Task: estimate the LDA+U result for a 2D form of CdI2-type NiO2 (4-layer stack).
Answer: electron affinity 7.44 eV

Task: estimate the PBE+D3(BJ) result for TaW2MoS8 (space group Pmm2, no. 25).
Answer: bulk elastic modulus 63 GPa